Ni4InSb (space group Cmcm) was studied in DFT-r2SCAN, where its ε′(633 nm) equals -7.9 and its Im(ε) at 633 nm equals 19.
Sr2Pt3AuGa4 (space group P-4m2) was studied in DFT-r2SCAN, where its interband part of Im ε(ω) at a photon energy of 0.5 eV equals 85, its interband part of Im ε(ω) at a photon energy of 0.75 eV equals 65, its interband part of Im ε(ω) at a photon energy of 1 eV equals 39, its interband part of Im ε(ω) at a photon energy of 1.25 eV equals 27, its interband part of Im ε(ω) at a photon energy of 1.5 eV equals 19 and its interband part of Im ε(ω) at a photon energy of 2 eV equals 15.
BaSrCo2O6 (space group P-6m2) was studied in r2SCAN+U, where its linear pressure coefficient of Eg equals -34.1 meV/GPa, its theoretical change in band gap per unit volumetric strain equals 3.32 eV, its theoretical direct band gap deformation potential ∂Eg,dir/∂ln V equals 3.65 eV, its relative change in magnetic moment per unit volumetric strain, (dM/M)/(dV/V) equals 0.95 and its B equals 97.4 GPa.
Within DFT-HSE06, Ca2CdSnCl8 (space group P2/m) is found to have a theoretical band gap Eg of 4.23 eV.
Within DFT-r2SCAN, YZnB5O10 (space group P2_1/c) is found to have a distance to the convex hull of 0.0 meV/atom, a cohesive energy of 6.55 eV/atom and a mass density of 4.04 g cm⁻³.
HfZr3 (space group Pmm2) was studied in DFT-r2SCAN, where its unscreened Drude plasma energy equals 3.91 eV, its lowest plasmon frequency equals 8.07 eV, its quasi-static Q_LSPR (−ε1/ε2) at 633 nm equals 0.11, its total solar absorptance of an opaque surface equals 38 %, its T_lum (film thickness 10 nm) equals 15 % and its energy width ΔE of the hyperbolic window equals 0.00 eV.
TaV5 (space group P6_3/mmc) was studied in DFT-r2SCAN, where its electronic DOS at the Fermi energy equals 1.11 per eV per atom.
Within r2SCAN+rVV10, Ag2MgAsSe4 (space group I-4) (remark: elastically unstable) is found to have an elastic stiffness constant C16 of -3.0 GPa.
NaLa2AgSe4 (space group P2/m) was studied in DFT-r2SCAN, where its Eg (r2SCAN, no SOC) equals 2.04 eV.
AcRu2Si2 (space group I4/mmm) was studied in DFT-r2SCAN, where its electronic DOS at the Fermi energy equals 0.31 per eV per atom.
Within DFT-HSE06, Cs3(BH4)(B12H12) (space group P23) is found to have a theoretical band gap Eg of 6.15 eV.
Within r2SCAN+rVV10, Sb3TeCl7 (space group Cm) is found to have a first-neighbor distance r(Sb–Cl) of 2.42 Å and a first-neighbor distance r(Sb–Te) of 2.83 Å.
Within DFT-r2SCAN, Ba2YO3Br (space group P4/nmm) is found to have a K0 of 59 GPa.
Within DFT-r2SCAN, LiCu3TiS4 (space group P-43m) is found to have an average net Bader charge per Li atom of 0.90 e, an average net Bader charge per Cu atom of 0.48 e, an average net Bader charge per Ti atom of 1.66 e and an average net Bader charge per S atom of -1.00 e.
Within DFT-r2SCAN, SnSiF6 (space group C2/c) is found to have a tin electric field gradient (Vzz) of -8.46 ×10²¹ V/m², an asymmetry parameter of the electric field gradient at Sn of 0.17, a silicon electric field gradient (Vzz) of -2.71 ×10²¹ V/m² and an asymmetry parameter of the electric field gradient at Si of 0.76.
Within DFT-r2SCAN, MgIr3B (space group R-3m) is found to have an Ir 5d partial density of states at the Fermi level per eV per Ir atom of 0.83 and a B 2p partial density of states at the Fermi level per eV per B atom of 0.073.
Within DFT-r2SCAN, Pd12Zn3In (space group P4/mmm) is found to have an E_form of -0.35 eV/atom.
La2Pd6GaSi (space group Pmmn) was studied in DFT-r2SCAN, where its gallium 4s occupation number per atom equals 1.2, its centre of gravity of the occupied Ga 4s states with respect to the Fermi energy equals -7.01 eV, its gallium 4p occupation number per atom equals 2.3, its centre of gravity of the occupied Ga 4p states with respect to the Fermi energy equals -2.72 eV, its silicon 3p occupation number per atom equals 2.9 and its centre of gravity of the occupied Si 3p states with respect to the Fermi energy equals -3.54 eV.
C14H9Cl2N (space group P-1) was studied in r2SCAN+rVV10, where its K0 equals 12 GPa.
Within DFT-r2SCAN, SmPd3S4 (space group Pm-3n) is found to have a mean Bader atomic volume of samarium of 16.9 Å^3, a mean Bader atomic volume of palladium of 18.3 Å^3 and a mean Bader atomic volume of sulfur of 19.8 Å^3.
MgHgS2 (space group P-4m2) was studied in GW (G0W0 from r2SCAN), where its theoretical band gap Eg equals 2.41 eV.
Within DFT-r2SCAN, Li4Mn3HfS8 (space group R-3m) is found to have a net spin magnetic moment including spin–orbit interaction of 3.82 μB per formula unit.
NbRhPdAu (space group I-4m2) was studied in DFT-r2SCAN, where its interband part of Im ε(ω) at a photon energy of 0.5 eV equals 8.3, its interband part of Im ε(ω) at a photon energy of 0.75 eV equals 17, its interband part of Im ε(ω) at a photon energy of 1 eV equals 24, its interband part of Im ε(ω) at a photon energy of 1.25 eV equals 29, its interband part of Im ε(ω) at a photon energy of 1.5 eV equals 32 and its interband part of Im ε(ω) at a photon energy of 2 eV equals 31.
Sr2CaPd3Sb4 (space group P-4m2) was studied in r2SCAN+rVV10, where its maximum ρλ over the transport axes equals 63.2 ×10⁻¹⁶ Ω m².